Formula & System & Theory & Remark & Initial-state O 1s binding energy relative to the average for oxygen in the defect-free film [eV] & Initial-state O 1s core-level binding energy shift relative to the same atom in the defect-free structure [eV] \\
\hline
a-InGaZnO$_{4}$ (low density, 5.24 g/cc) & O atom (bonded to 1 In and 2 Ga; 3.25 Å from the defect) at interstitial H (charge +1; as a hydroxyl; nearest metals Ga at 2.3 Å, Zn at 2.6 Å, Zn at 2.8 Å, Ga at 3.3 Å and In at 3.5 Å) & r2SCAN meta-GGA & not checked against measurements; a learned potential made the glass; without the cell's charged background, about 0.2 eV higher per unit of positive charge; with the core hole its sign may differ & 0.17 & 0.10 \\